When AgCuTlInSe4 in I-4 is calculated with r²SCAN, the formation energy is -0.4 eV/atom.